Relaxed structures from a DFT study of these cases:
- a Ga vacancy with added 3 H near the interface of pseudomorphic Al0.25Ga0.75N on GaN(0001)
- a Ga vacancy near the interface of pseudomorphic Al0.25Ga0.75N on GaN(0001)

They can include metastable forms and reference structures, such as a clean host or a free molecule. Learned potentials proposed many of the starting structures, and made any amorphous part.

A periodic cell (Al20Ga139H3N160, charge +6), relaxed in r2SCAN:
322
Lattice="12.7344 0 0 0 11.0283 0 0 0 25.7721" pbc="T T T"
N 0.013 1.838 0.731
N 3.197 1.838 0.684
N 6.379 1.843 0.731
N 9.562 1.836 0.692
N 1.603 4.591 0.737
N 4.79 4.599 0.724
N 7.968 4.597 0.726
N 11.156 4.594 0.737
N 6.381 7.35 0.677
N 0.01 7.351 0.692
N 3.201 7.351 0.729
N 9.559 7.351 0.729
N 1.606 10.108 0.736
N 4.792 10.106 0.73
N 7.97 10.105 0.726
N 11.151 10.106 0.731
Ga 1.609 0.922 1.367
Ga 4.78 0.921 1.364
Ga 7.975 0.919 1.364
Ga 11.15 0.919 1.366
Ga 0.011 3.672 1.379
Ga 3.197 3.668 1.365
Ga 6.378 3.678 1.376
Ga 9.561 3.669 1.366
Ga 1.598 6.435 1.364
Ga 4.795 6.437 1.369
Ga 7.963 6.436 1.369
Ga 11.158 6.436 1.369
Ga 0.011 9.183 1.367
Ga 3.196 9.189 1.375
Ga 6.38 9.179 1.368
Ga 9.562 9.188 1.376
N 1.597 0.915 3.31
N 4.777 0.913 3.308
N 7.964 0.912 3.308
N 11.146 0.914 3.309
N 0.004 3.67 3.317
N 3.189 3.669 3.309
N 6.372 3.672 3.32
N 9.552 3.67 3.313
N 1.595 6.429 3.309
N 4.784 6.431 3.319
N 7.959 6.429 3.321
N 11.145 6.43 3.315
N 0.004 9.183 3.309
N 3.188 9.184 3.317
N 6.372 9.178 3.318
N 9.554 9.182 3.32
Ga 0.004 1.831 3.943
Ga 3.185 1.831 3.942
Ga 6.37 1.828 3.935
Ga 9.556 1.829 3.94
Ga 1.595 4.589 3.94
Ga 4.775 4.587 3.94
Ga 7.964 4.588 3.946
Ga 11.148 4.589 3.938
Ga 0.005 7.349 3.942
Ga 3.183 7.346 3.94
Ga 9.555 7.346 3.946
Ga 1.593 10.105 3.94
Ga 4.777 10.104 3.939
Ga 7.963 10.105 3.939
Ga 11.15 10.105 3.94
Ga 6.371 7.345 3.956
N 3.177 1.827 5.895
N 6.363 1.824 5.891
N 9.55 1.824 5.895
N 12.731 1.828 5.897
N 1.586 4.586 5.895
N 4.766 4.582 5.901
N 7.957 4.585 5.918
N 11.142 4.585 5.893
N 3.175 7.342 5.901
N 6.365 7.341 5.941
N 9.546 7.341 5.918
N 12.731 7.345 5.896
N 1.585 10.099 5.896
N 4.769 10.1 5.9
N 7.957 10.102 5.9
N 11.143 10.1 5.895
Ga 1.583 0.907 6.517
Ga 4.766 0.913 6.51
Ga 7.958 0.916 6.512
Ga 11.144 0.907 6.518
Ga 3.167 3.66 6.513
Ga 6.354 3.655 6.503
Ga 9.562 3.657 6.506
Ga 12.731 3.662 6.518
Ga 1.579 6.419 6.516
Ga 4.749 6.413 6.501
Ga 7.966 6.416 6.513
Ga 11.151 6.417 6.508
Ga 3.171 9.183 6.513
Ga 6.363 9.202 6.502
Ga 9.554 9.192 6.508
Ga 12.73 9.18 6.521
N 1.576 0.902 8.48
N 4.759 0.907 8.474
N 7.951 0.909 8.477
N 11.138 0.902 8.482
N 6.343 3.645 8.471
N 3.162 3.659 8.477
N 9.558 3.652 8.471
N 12.721 3.662 8.485
N 1.571 6.416 8.481
N 4.746 6.412 8.508
N 11.143 6.413 8.475
N 3.165 9.177 8.48
N 6.357 9.195 8.508
N 9.548 9.192 8.477
N 12.721 9.172 8.488
N 7.95 6.416 8.586
Ga 6.322 7.357 8.915
Ga 7.951 4.502 9.043
Ga 3.161 1.82 9.088
Ga 6.351 1.803 9.092
Ga 9.553 1.814 9.093
Ga 12.725 1.825 9.1
Ga 1.573 4.579 9.097
Ga 4.751 4.551 9.081
Ga 11.139 4.581 9.102
Ga 3.137 7.348 9.088
Ga 12.724 7.339 9.105
Ga 9.603 7.374 9.055
Ga 1.57 10.1 9.099
Ga 4.736 10.111 9.085
Ga 7.971 10.114 9.091
Ga 11.146 10.104 9.107
N 7.946 4.529 11.044
N 3.155 1.81 11.056
N 6.351 1.802 11.063
N 9.546 1.822 11.058
N 12.716 1.822 11.07
N 4.744 4.543 11.052
N 1.567 4.582 11.069
N 11.123 4.594 11.075
N 3.13 7.341 11.061
N 12.695 7.335 11.08
N 9.557 7.352 11.067
N 1.565 10.09 11.07
N 4.738 10.104 11.054
N 7.97 10.111 11.065
N 11.126 10.089 11.083
Ga 7.971 6.383 11.194
N 6.355 7.325 11.444
Ga 4.639 6.346 11.628
Ga 6.354 9.305 11.639
Ga 1.565 0.897 11.685
Ga 4.741 0.916 11.68
Ga 7.962 0.927 11.686
Ga 11.133 0.902 11.689
Ga 3.133 3.632 11.672
Ga 6.34 3.633 11.662
Ga 9.563 3.644 11.686
Ga 12.712 3.656 11.68
Ga 1.536 6.41 11.69
Ga 11.125 6.411 11.717
Ga 3.149 9.181 11.673
Ga 9.544 9.184 11.7
Ga 12.716 9.171 11.697
Al 6.318 7.344 13.437
N 3.143 3.608 13.647
N 6.343 3.635 13.611
N 9.554 3.615 13.642
N 12.706 3.664 13.646
N 3.16 9.17 13.642
N 1.599 0.911 13.662
N 4.717 0.91 13.661
N 7.985 0.923 13.668
N 11.103 0.91 13.662
N 1.508 6.431 13.672
N 4.729 6.407 13.661
N 11.097 6.448 13.723
N 12.714 9.131 13.674
N 6.348 9.186 13.658
N 9.528 9.155 13.684
N 7.808 6.453 14.125
Al 3.152 1.809 14.233
Ga 6.345 1.793 14.234
Ga 4.744 4.538 14.181
Ga 3.126 7.338 14.218
Ga 4.745 10.088 14.239
Al 9.559 1.816 14.251
Ga 12.72 1.822 14.258
Ga 7.955 4.458 14.308
Ga 1.562 4.572 14.253
Ga 11.121 4.572 14.28
Al 12.69 7.341 14.266
Ga 9.509 7.352 14.329
Ga 1.564 10.094 14.262
Ga 7.948 10.105 14.25
Ga 11.143 10.099 14.265
H 7.563 6.474 15.129
N 3.163 1.802 16.148
N 6.335 1.793 16.233
N 9.594 1.809 16.158
N 0.009 1.862 16.23
N 7.924 4.396 16.19
N 4.791 4.48 16.162
N 1.553 4.565 16.235
N 12.681 7.34 16.178
N 3.159 7.365 16.218
N 4.734 10.045 16.232
N 1.624 10.063 16.24
N 8.019 10.107 16.235
N 11.131 10.072 16.235
N 11.164 4.568 16.252
N 9.434 7.365 16.487
Al 6.393 3.603 16.682
Ga 4.518 6.206 16.735
Ga 1.578 0.896 16.83
Ga 4.726 0.922 16.817
Ga 11.168 0.917 16.836
Ga 8.002 0.986 16.808
Ga 3.13 3.605 16.817
Ga 9.527 3.667 16.808
Al 12.727 3.653 16.835
Ga 1.517 6.409 16.823
Al 3.164 9.167 16.828
Ga 11.17 6.369 16.915
Ga 0.005 9.172 16.853
Al 9.587 9.301 16.899
Ga 6.393 9.525 16.93
N 8.215 7.074 17.094
H 6.634 4.97 18.163
N 8.159 6.892 18.367
N 6.421 4.057 18.607
N 5.049 6.496 18.565
H 4.489 7.354 18.646
N 0.029 3.678 18.73
N 3.193 9.179 18.731
N 4.743 0.935 18.788
N 11.167 0.94 18.795
N 1.655 0.959 18.79
N 8.027 0.968 18.786
N 9.627 3.603 18.791
N 3.215 3.665 18.781
N 1.535 6.44 18.79
N 11.231 6.423 18.837
N 0.034 9.147 18.814
N 6.393 9.23 18.796
N 9.621 9.271 18.763
Al 6.522 7.447 19.328
Al 9.635 1.802 19.429
Ga 0.034 1.861 19.431
Al 3.191 1.858 19.43
Ga 1.588 4.58 19.44
Al 12.724 7.358 19.446
Ga 9.744 7.453 19.442
Ga 1.579 10.171 19.436
Ga 6.377 1.563 19.503
Ga 4.736 4.615 19.457
Ga 11.206 4.572 19.461
Ga 4.739 10.1 19.468
Ga 8.05 10.135 19.468
Ga 11.217 10.15 19.459
Ga 8.08 4.239 19.573
Ga 2.792 7.547 19.611
N 6.434 7.349 21.184
N 9.581 1.843 21.3
N 3.211 1.854 21.299
N 4.828 4.607 21.348
N 0.036 7.358 21.314
N 9.58 7.4 21.346
N 0.028 1.882 21.371
N 6.391 1.897 21.353
N 1.584 4.583 21.373
N 7.961 4.572 21.388
N 11.205 4.577 21.389
N 3.195 7.407 21.415
N 1.656 10.099 21.369
N 4.769 10.097 21.381
N 8.02 10.11 21.379
N 11.147 10.098 21.386
Ga 1.618 0.936 22.013
Ga 4.765 0.935 22.03
Ga 8.018 0.937 22.034
Ga 11.176 0.926 22.02
Al 0.029 3.671 22.016
Ga 3.191 3.675 22.018
Al 6.369 3.691 22.015
Ga 11.184 6.435 22.02
Ga 4.833 6.463 21.98
Ga 7.995 6.459 21.994
Ga 0.031 9.19 22.025
Al 3.203 9.228 22.047
Ga 6.403 9.189 21.995
Al 9.589 9.206 22.012
Ga 9.623 3.651 22.053
Ga 1.578 6.413 22.062
N 1.648 0.944 23.941
N 4.764 0.943 23.944
N 8.01 0.945 23.948
N 11.126 0.943 23.947
N 3.208 3.643 23.939
N 0.021 3.679 23.885
N 6.382 3.681 23.869
N 4.838 6.466 23.905
N 7.943 6.455 23.913
N 11.195 6.458 23.943
N 6.389 9.144 23.919
N 3.204 9.199 23.898
N 9.57 9.19 23.877
N 9.571 3.637 23.96
N 1.576 6.453 23.968
N 0.023 9.154 23.95
Ga 0.02 1.846 24.574
Al 3.2 1.843 24.578
Ga 6.385 1.849 24.577
Al 9.573 1.836 24.589
Ga 1.605 4.588 24.584
Ga 4.796 4.604 24.566
Ga 7.972 4.597 24.569
Ga 11.174 4.597 24.581
Al 0.015 7.359 24.587
Ga 3.207 7.363 24.572
Al 6.39 7.354 24.569
Ga 9.57 7.361 24.571
Ga 1.611 10.116 24.581
Ga 4.797 10.107 24.574
Ga 7.984 10.103 24.568
Ga 11.158 10.109 24.572

A periodic cell (Al20Ga139H3N160, charge +6), relaxed in r2SCAN:
322
Lattice="12.7344 0 0 0 11.0283 0 0 0 25.7721" pbc="T T T"
N 0.011 1.834 0.741
N 3.197 1.835 0.696
N 6.379 1.839 0.741
N 9.56 1.832 0.698
N 1.603 4.588 0.748
N 4.79 4.596 0.732
N 7.966 4.593 0.732
N 11.155 4.591 0.743
N 0.01 7.347 0.699
N 3.2 7.348 0.738
N 6.379 7.346 0.682
N 9.557 7.348 0.731
N 1.606 10.104 0.746
N 4.79 10.103 0.739
N 7.969 10.102 0.73
N 11.15 10.102 0.734
Ga 1.608 0.919 1.378
Ga 4.781 0.918 1.378
Ga 7.974 0.915 1.375
Ga 11.148 0.915 1.374
Ga 0.01 3.669 1.39
Ga 3.198 3.666 1.379
Ga 6.377 3.676 1.388
Ga 9.559 3.666 1.374
Ga 1.598 6.432 1.378
Ga 4.795 6.434 1.38
Ga 7.962 6.433 1.376
Ga 11.156 6.433 1.376
Ga 0.009 9.18 1.376
Ga 3.196 9.185 1.388
Ga 6.38 9.175 1.376
Ga 9.56 9.185 1.382
N 1.6 0.915 3.32
N 4.78 0.912 3.322
N 7.965 0.91 3.318
N 11.146 0.912 3.315
N 0.006 3.669 3.326
N 3.194 3.67 3.324
N 6.371 3.673 3.33
N 9.553 3.669 3.317
N 1.598 6.428 3.323
N 4.785 6.428 3.325
N 7.96 6.428 3.322
N 11.147 6.429 3.317
N 0.004 9.182 3.316
N 3.191 9.181 3.329
N 6.374 9.177 3.32
N 9.555 9.182 3.323
Ga 0.004 1.829 3.949
Ga 6.374 1.831 3.949
Ga 9.558 1.83 3.949
Ga 11.147 4.59 3.946
Ga 1.594 10.103 3.947
Ga 11.148 10.103 3.949
Ga 3.188 1.832 3.955
Ga 1.598 4.588 3.952
Ga 4.78 4.591 3.961
Ga 7.965 4.59 3.956
Ga 0.003 7.347 3.95
Ga 3.191 7.343 3.958
Ga 6.372 7.345 3.964
Ga 9.555 7.345 3.952
Ga 4.784 10.101 3.951
Ga 7.963 10.1 3.952
N 3.182 1.831 5.911
N 6.37 1.831 5.907
N 9.554 1.827 5.9
N 12.732 1.828 5.902
N 1.592 4.584 5.91
N 4.775 4.591 5.928
N 7.959 4.589 5.919
N 11.144 4.588 5.898
N 3.188 7.339 5.923
N 6.365 7.343 5.93
N 9.549 7.342 5.91
N 12.732 7.345 5.902
N 1.588 10.1 5.901
N 4.78 10.097 5.91
N 7.957 10.097 5.91
N 11.143 10.1 5.902
Ga 1.584 0.908 6.518
Ga 4.775 0.91 6.512
Ga 7.965 0.91 6.515
Ga 11.144 0.907 6.524
Ga 3.179 3.667 6.527
Ga 6.368 3.664 6.525
Ga 9.561 3.663 6.514
Ga 12.729 3.663 6.519
Ga 1.581 6.423 6.516
Ga 4.776 6.426 6.545
Ga 7.962 6.427 6.53
Ga 11.144 6.421 6.519
Ga 3.178 9.188 6.515
Ga 6.369 9.184 6.533
Ga 9.556 9.182 6.521
Ga 12.731 9.181 6.524
N 1.577 0.906 8.482
N 4.769 0.906 8.476
N 7.964 0.908 8.478
N 11.141 0.903 8.489
N 3.175 3.666 8.513
N 6.361 3.659 8.512
N 9.56 3.66 8.476
N 12.722 3.662 8.486
N 1.57 6.423 8.481
N 7.956 6.428 8.517
N 11.138 6.418 8.483
N 3.17 9.189 8.483
N 6.366 9.18 8.524
N 9.554 9.18 8.488
N 12.725 9.176 8.491
N 4.774 6.425 8.565
Ga 3.169 1.807 9.075
Ga 6.367 1.799 9.076
Ga 9.556 1.826 9.094
Ga 12.725 1.827 9.102
Ga 1.565 4.59 9.082
Ga 4.768 4.563 9.09
Ga 7.979 4.572 9.064
Ga 11.139 4.587 9.103
Ga 9.568 7.349 9.09
Ga 12.716 7.343 9.103
Ga 3.137 7.36 9.067
Ga 6.382 7.352 9.103
Ga 1.571 10.103 9.097
Ga 4.755 10.105 9.083
Ga 7.978 10.108 9.089
Ga 11.142 10.101 9.108
N 3.159 1.792 11.047
N 6.366 1.778 11.049
N 7.992 4.56 11.03
N 3.11 7.368 11.048
N 9.555 1.824 11.063
N 12.722 1.827 11.077
N 1.551 4.595 11.058
N 11.134 4.598 11.081
N 9.565 7.347 11.066
N 12.706 7.341 11.082
N 1.563 10.098 11.072
N 4.745 10.11 11.062
N 7.984 10.11 11.07
N 11.133 10.094 11.087
N 4.759 4.561 11.192
N 6.377 7.357 11.253
Ga 4.686 6.471 11.504
Ga 3.067 3.6 11.603
Ga 6.458 3.595 11.589
Ga 8.048 6.36 11.627
Ga 6.366 9.295 11.623
Ga 1.56 0.894 11.69
Ga 4.753 0.915 11.68
Ga 7.983 0.912 11.686
Ga 11.137 0.902 11.692
Ga 9.577 3.645 11.695
Ga 12.704 3.659 11.686
Ga 1.538 6.419 11.687
Ga 11.133 6.423 11.715
Ga 3.148 9.204 11.67
Ga 9.557 9.171 11.696
Ga 12.717 9.174 11.697
Ga 4.776 4.577 13.47
Al 6.363 7.348 13.509
N 3.147 3.613 13.632
N 6.392 3.63 13.576
N 7.923 6.402 13.632
N 4.755 6.462 13.628
N 3.166 9.18 13.642
N 1.608 0.92 13.669
N 4.727 0.918 13.667
N 7.988 0.926 13.669
N 11.105 0.913 13.67
N 9.551 3.623 13.655
N 12.72 3.666 13.654
N 1.519 6.432 13.674
N 11.11 6.451 13.729
N 12.722 9.134 13.678
N 6.361 9.18 13.657
N 9.534 9.151 13.688
Al 3.163 1.812 14.242
Ga 6.356 1.804 14.234
Ga 3.126 7.349 14.203
Ga 4.754 10.091 14.236
Ga 7.964 10.109 14.244
Al 9.558 1.83 14.252
Ga 12.72 1.823 14.263
Ga 1.568 4.579 14.262
Ga 7.958 4.566 14.301
Ga 11.122 4.577 14.273
Ga 9.463 7.32 14.289
Al 12.688 7.343 14.267
Ga 1.566 10.099 14.263
Ga 11.141 10.095 14.263
H 4.509 4.227 15.389
N 3.158 1.801 16.161
N 6.339 1.792 16.235
N 9.587 1.813 16.162
N 0.005 1.858 16.237
N 7.916 4.438 16.177
N 1.548 4.558 16.249
N 12.677 7.335 16.181
N 3.156 7.361 16.205
N 4.736 10.044 16.231
N 1.622 10.055 16.242
N 8.014 10.106 16.231
N 11.125 10.066 16.237
N 11.158 4.567 16.251
N 4.757 4.424 16.352
N 9.379 7.342 16.448
Al 6.441 3.582 16.711
Ga 4.518 6.227 16.73
Ga 1.568 0.881 16.837
Ga 4.729 0.919 16.826
Ga 11.159 0.912 16.837
Ga 8.005 0.971 16.809
Ga 9.515 3.677 16.794
Al 12.707 3.65 16.84
Ga 1.506 6.405 16.832
Al 3.164 9.167 16.828
Ga 3.041 3.553 16.93
Ga 11.144 6.371 16.9
Ga 12.732 9.167 16.854
Al 9.576 9.283 16.882
Ga 6.395 9.506 16.926
N 8.171 7.082 17.081
H 6.63 4.97 18.183
N 8.141 6.881 18.355
N 6.428 4.049 18.617
N 5.047 6.472 18.558
N 0.023 3.672 18.736
H 4.477 7.321 18.668
N 3.188 9.17 18.731
N 4.736 0.93 18.796
N 11.16 0.932 18.797
N 1.649 0.951 18.797
N 8.02 0.958 18.788
N 3.19 3.647 18.847
N 9.618 3.597 18.785
N 1.528 6.432 18.796
N 11.22 6.418 18.827
N 0.028 9.14 18.814
N 6.384 9.221 18.794
N 9.614 9.255 18.75
Al 6.517 7.439 19.325
Al 9.629 1.796 19.428
Ga 0.025 1.853 19.438
Ga 9.729 7.438 19.435
Al 12.71 7.352 19.446
Ga 1.57 10.163 19.442
Ga 6.374 1.546 19.516
Al 3.182 1.835 19.464
Ga 1.565 4.58 19.473
Ga 4.735 4.601 19.473
Ga 11.194 4.567 19.459
Ga 4.735 10.089 19.472
Ga 8.047 10.122 19.465
Ga 11.206 10.14 19.456
Ga 8.084 4.236 19.585
Ga 2.774 7.548 19.623
N 6.425 7.34 21.182
N 3.206 1.84 21.323
N 9.575 1.838 21.301
N 0.029 7.351 21.314
N 9.572 7.391 21.341
N 0.023 1.875 21.378
N 6.385 1.888 21.362
N 1.574 4.578 21.396
N 4.823 4.598 21.36
N 7.957 4.564 21.398
N 11.198 4.57 21.389
N 3.188 7.4 21.422
N 1.651 10.09 21.375
N 4.764 10.088 21.384
N 8.015 10.101 21.377
N 11.14 10.09 21.384
Ga 1.609 0.926 22.029
Ga 4.763 0.923 22.046
Ga 8.016 0.929 22.04
Ga 11.169 0.918 22.024
Al 0.019 3.664 22.028
Ga 3.185 3.666 22.033
Al 6.366 3.682 22.026
Ga 11.176 6.428 22.023
Ga 4.828 6.456 21.989
Ga 7.988 6.452 21.998
Ga 0.023 9.182 22.029
Ga 6.399 9.18 21.998
Al 9.584 9.198 22.013
Ga 9.619 3.643 22.061
Ga 1.569 6.41 22.076
Al 3.198 9.222 22.056
N 0.016 3.673 23.895
N 6.378 3.674 23.877
N 7.938 6.45 23.916
N 4.834 6.461 23.912
N 11.191 6.452 23.946
N 6.385 9.139 23.922
N 3.201 9.194 23.905
N 9.566 9.184 23.877
N 1.644 0.938 23.954
N 4.762 0.937 23.956
N 8.007 0.939 23.952
N 11.122 0.937 23.95
N 3.204 3.638 23.951
N 9.567 3.631 23.966
N 1.572 6.449 23.978
N 0.02 9.148 23.954
Ga 0.014 1.84 24.585
Al 3.198 1.837 24.592
Ga 6.384 1.843 24.589
Al 9.57 1.831 24.597
Ga 1.601 4.583 24.596
Ga 4.794 4.599 24.577
Ga 7.968 4.592 24.577
Ga 11.169 4.593 24.59
Al 6.386 7.349 24.576
Al 0.011 7.355 24.596
Ga 3.204 7.358 24.584
Ga 9.566 7.356 24.576
Ga 1.608 10.109 24.593
Ga 4.794 10.1 24.586
Ga 7.981 10.098 24.573
Ga 11.154 10.103 24.578

A periodic cell (Al20Ga139H3N160, charge +6), relaxed in r2SCAN:
322
Lattice="12.7344 0 0 0 11.0283 0 0 0 25.7721" pbc="T T T"
N 0.015 1.835 0.738
N 3.2 1.833 0.695
N 6.38 1.838 0.749
N 9.565 1.834 0.704
N 1.606 4.59 0.741
N 4.792 4.594 0.734
N 7.969 4.593 0.735
N 11.158 4.591 0.741
N 0.015 7.346 0.691
N 3.202 7.348 0.732
N 6.383 7.349 0.679
N 9.561 7.347 0.736
N 1.611 10.103 0.738
N 4.794 10.101 0.73
N 7.971 10.102 0.731
N 11.155 10.104 0.739
Ga 1.611 0.917 1.374
Ga 4.781 0.914 1.377
Ga 7.978 0.915 1.378
Ga 11.153 0.917 1.378
Ga 0.015 3.671 1.386
Ga 3.198 3.666 1.375
Ga 6.379 3.677 1.391
Ga 9.563 3.668 1.378
Ga 1.602 6.432 1.373
Ga 4.796 6.434 1.375
Ga 7.964 6.434 1.378
Ga 11.162 6.433 1.375
Ga 0.015 9.178 1.371
Ga 3.199 9.183 1.383
Ga 6.381 9.176 1.375
Ga 9.564 9.185 1.383
N 1.599 0.914 3.316
N 4.779 0.911 3.32
N 7.965 0.911 3.319
N 11.146 0.913 3.316
N 0.006 3.67 3.323
N 3.193 3.67 3.32
N 6.371 3.673 3.331
N 9.553 3.67 3.319
N 1.598 6.429 3.319
N 4.785 6.428 3.321
N 7.959 6.429 3.322
N 11.148 6.43 3.315
N 0.005 9.182 3.312
N 3.191 9.181 3.325
N 6.373 9.178 3.319
N 9.555 9.183 3.322
Ga 0.004 1.83 3.947
Ga 6.373 1.831 3.949
Ga 9.557 1.831 3.95
Ga 1.597 4.588 3.948
Ga 11.147 4.59 3.945
Ga 0.004 7.348 3.948
Ga 1.594 10.103 3.944
Ga 11.149 10.103 3.947
Ga 3.187 1.832 3.952
Ga 4.778 4.592 3.958
Ga 7.965 4.591 3.957
Ga 3.19 7.343 3.954
Ga 6.371 7.345 3.963
Ga 9.555 7.345 3.951
Ga 4.783 10.1 3.95
Ga 7.963 10.1 3.952
N 3.179 1.832 5.907
N 6.366 1.831 5.906
N 9.551 1.828 5.9
N 12.728 1.829 5.899
N 1.588 4.585 5.905
N 4.771 4.592 5.924
N 7.956 4.59 5.918
N 11.141 4.589 5.896
N 3.185 7.34 5.918
N 6.361 7.344 5.927
N 9.546 7.343 5.909
N 12.728 7.346 5.899
N 1.585 10.1 5.898
N 4.777 10.098 5.908
N 7.954 10.098 5.91
N 11.14 10.101 5.9
Ga 1.58 0.909 6.514
Ga 4.771 0.911 6.51
Ga 7.962 0.911 6.514
Ga 11.141 0.908 6.523
Ga 3.175 3.668 6.523
Ga 6.364 3.666 6.523
Ga 9.557 3.664 6.514
Ga 12.725 3.664 6.517
Ga 1.577 6.424 6.511
Ga 4.772 6.426 6.541
Ga 7.959 6.429 6.529
Ga 11.14 6.423 6.518
Ga 3.174 9.188 6.512
Ga 6.365 9.184 6.532
Ga 9.552 9.183 6.52
Ga 12.727 9.181 6.522
N 1.569 0.907 8.476
N 4.763 0.907 8.473
N 7.958 0.908 8.478
N 11.134 0.905 8.488
N 3.168 3.667 8.507
N 6.355 3.661 8.508
N 9.553 3.661 8.475
N 12.715 3.663 8.483
N 1.563 6.424 8.474
N 7.949 6.43 8.515
N 11.131 6.42 8.482
N 3.163 9.191 8.478
N 6.359 9.181 8.523
N 9.546 9.182 8.488
N 12.717 9.177 8.489
N 4.768 6.425 8.558
Ga 3.161 1.809 9.068
Ga 6.361 1.802 9.072
Ga 9.55 1.828 9.093
Ga 12.718 1.829 9.098
Ga 1.557 4.593 9.077
Ga 4.76 4.564 9.087
Ga 7.971 4.574 9.062
Ga 11.132 4.589 9.101
Ga 12.709 7.344 9.101
Ga 3.13 7.36 9.061
Ga 6.374 7.352 9.102
Ga 9.56 7.351 9.089
Ga 1.563 10.104 9.092
Ga 4.748 10.105 9.08
Ga 7.97 10.109 9.089
Ga 11.134 10.102 9.107
N 3.148 1.794 11.038
N 6.358 1.782 11.046
N 7.983 4.564 11.029
N 3.098 7.367 11.034
N 9.546 1.828 11.063
N 12.712 1.83 11.073
N 1.54 4.599 11.051
N 11.123 4.601 11.079
N 9.555 7.35 11.066
N 12.696 7.343 11.079
N 1.551 10.1 11.066
N 4.735 10.111 11.061
N 7.973 10.112 11.074
N 11.122 10.097 11.087
N 4.749 4.559 11.179
N 6.367 7.358 11.245
Ga 4.671 6.47 11.506
Ga 3.055 3.602 11.593
Ga 6.447 3.599 11.584
Ga 8.035 6.365 11.625
Ga 6.355 9.291 11.618
Ga 1.55 0.896 11.684
Ga 4.743 0.92 11.669
Ga 7.973 0.916 11.683
Ga 11.129 0.906 11.691
Ga 9.567 3.649 11.694
Ga 12.694 3.663 11.682
Ga 1.531 6.423 11.686
Ga 11.123 6.426 11.713
Ga 3.134 9.198 11.661
Ga 9.548 9.173 11.695
Ga 12.707 9.175 11.693
Ga 4.757 4.566 13.465
Al 6.343 7.343 13.512
N 3.128 3.614 13.618
N 6.38 3.634 13.575
N 12.707 3.67 13.65
N 7.91 6.407 13.632
N 4.737 6.455 13.591
N 3.147 9.171 13.628
N 1.598 0.923 13.661
N 4.716 0.929 13.653
N 7.978 0.931 13.673
N 11.095 0.917 13.669
N 9.539 3.63 13.656
N 1.509 6.436 13.671
N 11.096 6.457 13.728
N 12.707 9.137 13.673
N 6.345 9.178 13.668
N 9.521 9.155 13.693
Al 3.151 1.82 14.234
Ga 6.343 1.812 14.229
Al 9.55 1.838 14.25
Ga 3.127 7.339 14.215
Ga 4.723 10.101 14.206
Ga 7.952 10.114 14.235
Ga 12.713 1.827 14.259
Ga 1.557 4.585 14.259
Ga 7.944 4.572 14.3
Ga 11.113 4.584 14.272
Ga 9.45 7.322 14.289
Al 12.679 7.345 14.264
Ga 1.554 10.1 14.253
Ga 11.131 10.099 14.261
H 4.531 4.483 15.412
N 3.149 1.808 16.15
N 6.329 1.809 16.235
N 9.58 1.824 16.164
N 12.731 1.864 16.235
N 7.904 4.449 16.178
N 1.54 4.56 16.239
N 11.151 4.581 16.249
N 12.658 7.34 16.177
N 3.136 7.373 16.202
N 1.601 10.067 16.225
N 4.694 10.066 16.19
N 7.989 10.114 16.248
N 11.107 10.071 16.237
N 4.746 4.5 16.399
N 9.34 7.358 16.483
Al 6.418 3.606 16.709
Ga 1.561 0.885 16.837
Ga 4.718 0.929 16.812
Ga 11.154 0.918 16.83
Ga 7.993 0.987 16.794
Ga 9.507 3.698 16.783
Al 12.703 3.658 16.837
Ga 1.485 6.407 16.843
Al 3.136 9.177 16.825
Ga 12.725 9.17 16.84
Ga 6.342 9.475 16.807
Ga 3.046 3.562 16.913
Ga 11.131 6.383 16.911
Al 9.559 9.286 16.875
Ga 4.411 6.263 16.955
N 8.119 7.093 17.106
H 6.548 4.93 18.232
N 8.062 6.896 18.378
N 6.418 3.985 18.64
N 0.019 3.677 18.732
N 6.139 9.049 18.657
N 3.162 9.174 18.711
N 1.645 0.927 18.796
N 4.747 0.931 18.785
N 11.16 0.941 18.799
N 8.05 1.029 18.79
N 3.171 3.607 18.838
N 9.626 3.661 18.777
N 1.578 6.437 18.794
N 4.77 6.405 18.784
N 11.23 6.454 18.837
N 0.046 9.135 18.796
N 9.648 9.264 18.751
H 7.037 9.331 19.041
Al 6.297 7.299 19.337
Ga 0.048 1.859 19.436
Al 9.684 1.899 19.421
Al 0.05 7.354 19.446
Ga 9.705 7.433 19.447
Ga 1.603 10.112 19.435
Ga 6.366 1.573 19.52
Al 3.168 1.822 19.456
Ga 1.575 4.589 19.457
Ga 4.698 4.559 19.503
Ga 11.216 4.606 19.458
Ga 3.135 7.381 19.459
Ga 4.652 10.107 19.451
Ga 11.297 10.142 19.453
Ga 8.076 4.258 19.584
Ga 8.498 10.423 19.644
N 6.423 7.338 21.189
N 3.209 1.829 21.318
N 9.581 1.846 21.294
N 0.033 7.353 21.314
N 0.029 1.877 21.376
N 6.391 1.885 21.37
N 1.582 4.577 21.386
N 4.823 4.571 21.391
N 7.956 4.568 21.4
N 11.205 4.576 21.387
N 3.215 7.389 21.373
N 9.575 7.395 21.352
N 1.655 10.088 21.372
N 4.774 10.087 21.359
N 8.048 10.124 21.414
N 11.144 10.094 21.38
Ga 1.615 0.915 22.023
Ga 4.762 0.917 22.044
Ga 11.182 0.926 22.027
Al 0.032 3.671 22.023
Ga 3.181 3.655 22.038
Al 6.363 3.683 22.038
Ga 1.607 6.431 22.029
Ga 4.808 6.444 22.003
Ga 11.195 6.433 22.022
Ga 7.986 6.457 22
Ga 0.042 9.176 22.028
Al 3.198 9.186 22.019
Ga 6.391 9.17 21.978
Ga 8.012 0.976 22.081
Ga 9.627 3.662 22.063
Al 9.617 9.177 22.051
N 1.648 0.935 23.95
N 0.021 3.673 23.891
N 6.387 3.67 23.888
N 7.945 6.45 23.918
N 4.841 6.455 23.923
N 11.197 6.452 23.945
N 6.397 9.141 23.903
N 3.21 9.188 23.882
N 9.578 9.183 23.898
N 4.766 0.934 23.954
N 8.014 0.946 23.974
N 11.126 0.938 23.95
N 3.205 3.632 23.956
N 9.573 3.633 23.966
N 1.582 6.451 23.952
N 0.025 9.149 23.952
Ga 0.024 1.842 24.582
Al 3.199 1.834 24.591
Ga 6.38 1.845 24.602
Al 9.581 1.836 24.607
Ga 1.606 4.591 24.585
Ga 4.795 4.595 24.58
Ga 7.972 4.593 24.582
Ga 11.178 4.594 24.589
Al 6.391 7.349 24.573
Ga 9.574 7.348 24.584
Al 0.024 7.351 24.585
Ga 3.207 7.356 24.575
Ga 1.621 10.105 24.582
Ga 4.796 10.095 24.574
Ga 7.985 10.096 24.578
Ga 11.168 10.107 24.586
